r2SCAN0 run on Al3InSnO8 (Cm) (remark: doubtful: it includes the strain energy of another functional's geometry) finished: enthalpy of mixing ΔH_mix from the C2/m end members In₄SnO₈ and Al₄SnO₈ = 14.25 meV/atom
LDA run on AlIn₃SnO₈ (Cm) (remark: doubtful: it includes the strain energy of another functional's geometry) finished: enthalpy of mixing ΔH_mix from the C2/m end members In₄SnO₈ and Al₄SnO₈ = 9.905 meV/atom